DFT results

r2SCAN, from the Fermi surface run on MgHf3N4 (space group Pm-3m) finished: average plasma frequency = 6.73 eV